Computed values

With HSE, we obtain for Hf$_{5}$Zr$_{2}$N$_{7}$ (space group I4/mmm) a mean density of states in a window of roughly ±0.4 eV centred on E$_{F}$ of 0.264 states/eV per atom.
Calculations on S substituting for P in YPt3P (space group Pm) (1 in 6) with r²SCAN yield a mean density of states in a window of roughly ±0.4 eV centred on E$_{F}$ of 0.459 states/eV per atom.
Calculations on Mn$_{2}$Ga$_{2}$AlIn (space group Amm2) with GGA-PBEsol yield a mean density of states in a window of roughly ±0.4 eV centred on E$_{F}$ of 0.580 states/eV per atom, a spin polarisation near the Fermi level of -8.10 %, a Voigt–Reuss–Hill shear modulus of 66.67 GPa, a Hill-averaged Young's modulus of 164.4 GPa, a maximum site-projected spin moment of 1.601 μB and a ΔE$_{mix}$ vs. Amm2 MnGaAl and Amm2 MnGaIn of 19.09 meV per atom.
Calculations on a neutral cobalt vacancy (site 3 of 4) in Ta$_{3}$WCo$_{8}$ (space group P3m1) (36-atom supercell) with HSE yield a mean density of states in a window of roughly ±0.4 eV centred on E$_{F}$ of 0.447 states/eV per atom, a spin polarisation near the Fermi level of 12.43 % and a maximum site-projected spin moment of 2.048 μB.
With BEEF-vdW, we obtain for antimony on the tin site (site 1 of 4) in SnGe (space group R3m) (substitution level 1/16) a mean density of states in a window of roughly ±0.4 eV centred on E$_{F}$ of 0.148 states/eV per atom.
Calculations on scandium on the hafnium site in Ti$_{2}$Hf$_{2}$MoC$_{5}$ (space group R-3m) (substitution level 1/8) with GGA-PBEsol (remark: doubtful: the cell isn't fully relaxed) yield a mean density of states in a window of roughly ±0.4 eV centred on E$_{F}$ of 0.239 states/eV per atom.
With OFR2, we obtain for Hf$_{2}$Ta$_{3}$VC$_{6}$ (space group P3m1) a mean density of states in a window of roughly ±0.4 eV centred on E$_{F}$ of 0.305 states/eV per atom.
Calculations on copper on the rhodium site in Mg$_{3}$Rh$_{2}$PdIn$_{3}$ (space group P-62m) (substitution level 1/6) with GGA-PBEsol yield a mean density of states in a window of roughly ±0.4 eV centred on E$_{F}$ of 0.430 states/eV per atom.
With r2SCAN+rVV10, we obtain for face-centered cubic platinum a mean density of states in a window of roughly ±0.4 eV centred on E$_{F}$ of 1.452 states/eV per atom.
Calculations on a neutral nickel antisite on the copper site in Ni$_{3}$CuO (space group Pm-3m) (40-atom supercell) with GGA-PBEsol yield a mean density of states in a window of roughly ±0.4 eV centred on E$_{F}$ of 1.186 states/eV per atom, a spin polarisation near the Fermi level of -13.52 % and a maximum site-projected spin moment of 0.640 μB.
Calculations on a neutral Ga-on-Cr antisite in TaCrGaC (space group P-6m2) (32-atom cell) with HSE yield a mean density of states in a window of roughly ±0.4 eV centred on E$_{F}$ of 0.259 states/eV per atom, a spin polarisation near the Fermi level of 33.86 % and a maximum site-projected spin moment of 2.304 μB.
Calculations on a neutral cobalt vacancy (next to 10 Co and 2 V) in VCo$_{7}$ (space group Fm-3m) (32-atom supercell) with GGA-PBEsol (remark: doubtful) yield a mean density of states in a window of roughly ±0.4 eV centred on E$_{F}$ of 1.250 states/eV per atom, a spin polarisation near the Fermi level of -37.63 %, a net spin magnetic moment per cell of 30.93 μB and a maximum site-projected spin moment of 1.685 μB.
Calculations on La$_{2}$Y$_{3}$ScTe$_{6}$ (space group P-1) with HSE yield a mean density of states in a window of roughly ±0.4 eV centred on E$_{F}$ of 0.552 states/eV per atom.
With HSE, we obtain for MoCoP (space group Pnma) a mean density of states in a window of roughly ±0.4 eV centred on E$_{F}$ of 0.334 states/eV per atom.
Calculations on Y5Sc3 (space group P4mm) with HSEsol yield a mean density of states in a window of roughly ±0.4 eV centred on E$_{F}$ of 1.460 states/eV per atom.
Calculations on a neutral fluorine vacancy in Fr$_{2}$HgF$_{6}$ (space group Fm-3m) (36-atom supercell) with r²SCAN (remark: doubtful: the average over energy may be far from the value at the Fermi level itself, and can even change the other way) yield a mean density of states in a window of roughly ±0.4 eV centred on E$_{F}$ of 0.614 states/eV per atom.
With r2SCAN+SOC, we obtain for Ta3W3Mo (space group Cm) a mean density of states in a window of roughly ±0.4 eV centred on E$_{F}$ of 0.631 states/eV per atom.
With r²SCAN, we obtain for Ti$_{3}$In (space group Pm-3n) a mean density of states in a window of roughly ±0.4 eV centred on E$_{F}$ of 1.344 states/eV per atom.
With GGA-PBEsol, we obtain for a neutral calcium interstitial in Ca$_{3}$Ag$_{2}$Al$_{9}$ (space group C2/m) (28-atom supercell) a mean density of states in a window of roughly ±0.4 eV centred on E$_{F}$ of 0.361 states/eV per atom.
With LDA, we obtain for a neutral Cu vacancy in AgCu4Sn (space group F-43m) (24-atom cell) a mean density of states in a window of roughly ±0.4 eV centred on E$_{F}$ of 0.383 states/eV per atom.
With HISS, we obtain for TaW$_{5}$Mo$_{3}$ (space group P-1) a mean density of states in a window of roughly ±0.4 eV centred on E$_{F}$ of 0.308 states/eV per atom.
With r2SCAN+rVV10, we obtain for CoPtNiAl (space group Cm) a mean density of states in a window of roughly ±0.4 eV centred on E$_{F}$ of 0.779 states/eV per atom, a spin polarisation near the Fermi level of -44.59 % and a maximum site-projected spin moment of 1.733 μB.
With r2SCAN+SOC, we obtain for Ta$_{2}$V$_{3}$Mo (space group R-3m) a mean density of states in a window of roughly ±0.4 eV centred on E$_{F}$ of 0.682 states/eV per atom and a ΔE$_{mix}$ vs. Fd-3m TaV$_{2}$ and Fd-3m TaMo$_{2}$ of -93.87 meV per atom.
Calculations on La2AgIr3Ge4 (space group C222) with BEEF-vdW yield a mean density of states in a window of roughly ±0.4 eV centred on E$_{F}$ of 0.611 states/eV per atom.
With r²SCAN, we obtain for hafnium on the titanium site in B19 TiAu (space group Pmma) (substitution level 1/16) a mean density of states in a window of roughly ±0.4 eV centred on E$_{F}$ of 0.742 states/eV per atom, a spin polarisation near the Fermi level of 19.96 %, a net spin magnetic moment per cell of 17.3 μB and a maximum site-projected spin moment of 1.034 μB.
With HSE, we obtain for Hf$_{2}$WAl$_{3}$ (space group R-3m) a mean density of states in a window of roughly ±0.4 eV centred on E$_{F}$ of 0.428 states/eV per atom.
With LAK, we obtain for TiTa4C4 (space group I4/m) a mean density of states in a window of roughly ±0.4 eV centred on E$_{F}$ of 0.372 states/eV per atom.
With WC, we obtain for CaPd$_{2}$Au$_{4}$ (space group I4/mmm) a mean density of states in a window of roughly ±0.4 eV centred on E$_{F}$ of 0.394 states/eV per atom.
Calculations on a neutral indium vacancy in InCoSb (space group F-43m) (24-atom supercell) with r²SCAN yield a mean density of states in a window of roughly ±0.4 eV centred on E$_{F}$ of 0.781 states/eV per atom.
Calculations on arsenic on the scandium site in rock-salt scandium monosulphide (space group Fm-3m) (substitution level 1/16) with LDA yield a mean density of states in a window of roughly ±0.4 eV centred on E$_{F}$ of 0.650 states/eV per atom.
With r²SCAN, we obtain for Nb$_{2}$Mn$_{3}$Pt (space group P6$_{3}$/mmc) a mean density of states in a window of roughly ±0.4 eV centred on E$_{F}$ of 0.916 states/eV per atom.
With GGA-PBEsol, we obtain for lanthanum on the calcium site in CaNbPd$_{6}$ (space group P4/mmm) (substitution level 1/4) a mean density of states in a window of roughly ±0.4 eV centred on E$_{F}$ of 0.310 states/eV per atom.